Q: What does one-shot HSE06 on r2SCAN+rVV10 orbitals and geometries give for a freestanding polar orthorhombic (Pmn2_1) HfO2 (110) slab with 2 cation layers (orientation given in the axes of a 3.4 × 5.1 × 3.8 Å cell, both faces clean) (remark: not checked against measurements)?
A: The surface energy (mean of both faces) is 1.27 J/m^2, the relative energy with the bulk monoclinic (P21/c) phase set to zero is 1058.3 meV per cation and the parent bulk phase energy with the monoclinic (P21/c) bulk set to zero is 136.2 meV per cation.

Task: estimate the r2SCAN result for an O atom (bonded to 3 In and 1 Zn; 1.60 Å from the defect) at interstitial H (charge -1; as a hydroxyl; nearest metals Zn at 2.4 Å, Zn at 2.5 Å, In at 2.5 Å, In at 2.6 Å and In at 2.7 Å) in amorphous oxide of In and Zn in the atomic ratio 1:1 (remark: such values missed their lab check; a learned potential made the glass; it may ionize in a larger cell; metals trap two of the electrons, and in HSE06 such forms are almost never as stable as charge +1; includes a lasting rearrangement of the glass).
Answer: ¹⁷O C_Q 1.44 MHz and asymmetry η_Q of the quadrupole coupling tensor 0.56

Task: estimate the rev-vdW-DF2 result for dissociation of surface-bound cyclo[C(CH2CH3)(SiH3)CHCHCHCH] into cyclo[C(CH2CH3)(SiH2)CHCHCHCH]* and H* on CoSi2(111) terminated by Si (remark: this method missed its lab check).
Answer: barrier height from the adsorbed reactant to the transition state 0.38 eV and saddle-point energy with respect to the gaseous reactant -0.21 eV

Task: estimate the r2SCAN result for tetragonal Bi2Pd (relaxed using the r2SCAN functional) (remark: without dispersion, so weakly bound layers or chains may lie too far apart; the lattice has imaginary phonons at 295 K in one or more functionals).
Answer: Fermi velocity averaged over the Fermi surface 10.0 ×10⁵ m/s

Task: estimate the r2SCAN result for SiC (P63mc) (4H polytype, in shear on (10-11) along [-12-10], other stresses relaxed).
Answer: relative change in shear-plane spacing at 1.4% shear strain 0.0 %, relative change in shear-plane spacing at 3.5% shear strain 0.1 %, relative change in shear-plane spacing at 7% shear strain 0.3 %, relative change in shear-plane spacing at 10.5% shear strain 0.6 %, relative change in shear-plane spacing at 14% shear strain 1.1 % and relative change in shear-plane spacing at 17.5% shear strain 1.7 %

Q: What does RPBE ΔSCF on r2SCAN+rVV10 geometries give for a surface Ni atom (bonded to 6 Al and 4 Ni, and to Zr of the adsorbate; 0.2 Å below the adsorbate-free surface's top heavy atom) beside intact adsorbed ZrCl4 on bare NiAl(110) (coverage 1.08 per nm²) (remark: its lab check passed, but had no case like this)?
A: The Ni 2p3/2 core-level binding energy (CLBE, Fermi-level reference, aligned to one measured peak) is 853.45 eV and the Ni 2p3/2 BE shift from the substrate signal is 0.58 eV.

Q: What does rev-vdW-DF2 give for clean TiN(100) with adsorbed CH3F (molecular adsorption, coverage 0.86 nm⁻²) (remark: the program warned about an electronic state)?
A: The min. d(F–Ti), adsorbate F to surface Ti is 2.38 Å.

Task: estimate the r2SCAN+rVV10 result for Ti-doped m-Hf0.5Zr0.5O2 (P21/c), 6.25 cat% Ti (in-plane lattice fixed to the polar phase's (111) plane at +1% biaxial strain, most stable orientation of this phase, one Hf15Zr15Ti2O64 special quasirandom structure) (remark: not checked against measurements).
Answer: average clamped static dielectric constant 21.2, static ε^S_33 in the film frame, long axis at ~55° and twofold axis at ~55° to the film normal, normal within the obtuse monoclinic angle 22.8, direction-averaged optical permittivity 5.03, lowest principal clamped static permittivity ε^S 17.9, intermediate principal value of the clamped static dielectric tensor 22.3 and largest eigenvalue of the static dielectric tensor at fixed strain 23.6

Task: estimate the rev-vdW-DF2 result for C6H6(ad) → cyclo-CCHCHCHCHCH(ad) + H(ad) on rhodium (211).
Answer: C-H bond length in the transition state (breaking bond) 1.58 Å, abs(ν_imag) at the TS, rigid slab 815 1/cm, transition-state net Bader charge of the adsorbate -0.26 e and zero-point energy correction to the forward activation energy -0.20 eV

Q: What does HSE06 ΔSCF on r2SCAN geometries give for an In atom (with a share of the trapped electrons; neighbours O at 2.16, 2.19, 2.48 and 2.56 Å; nearest metal Ga at 2.61 Å; 1.82 Å from the defect) at an O vacancy holding one H (charge -1; as H on metal; the missing O was bonded to 3 Ga; nearest metals Ga at 1.6 Å, In at 1.8 Å, Ga at 2.1 Å, Ga at 3.1 Å and Ga at 3.4 Å) in amorphous oxide of In and Ga in the atomic ratio 1:5 (remark: not checked against measurements; a learned potential made the glass; metals trap two of the electrons, and in HSE06 such forms are almost never as stable as charge +1; without the cell's charged background, about 0.2 eV higher per unit of positive charge)?
A: The core-electron binding energy shift ΔCEBE of In 3d from the In mean in the defect-free film is -0.66 eV.

Q: What does ωB97M-V//r2SCAN+rVV10 give for an inhibitor layer of butylphosphonic acid (bound by BuPO3H2 + H* → PC4H10O3* + H2) on dimerized Si(100)-(2×1) surface saturated with one H atom per dimer atom (1.18 nm² of surface per supercell) (remark: r2SCAN+rVV10 missed its lab check on layers' densities and losses; this layer may not form)?
A: The saturation density of molecules, until sites are exhausted or further molecules bind over 0.5 eV more weakly than the first is 5.1 molecules per nm².

Task: estimate the rev-vdW-DF2//r2SCAN+rVV10 result for the reaction O-WCl4* + GeH4 → O-WHCl3* + GeH3Cl (ligand swap with a co-reactant; following O-H* + WCl5 → O-WCl4* + HCl; the grafted W is bonded to one O and one OH of the surface) on α-cristobalite SiO2(101) with 4.9 single silanols per nm² (1.63 nm² cell) (remark: not checked against measurements).
Answer: adsorption energy prior to reaction, negative for binding -0.27 eV, overall reaction energy, from separated reactants to separated products 0.49 eV, reaction energy ΔE, separated reactants → adsorbed products (before desorption) 0.12 eV and energy of desorption of the gaseous product 0.36 eV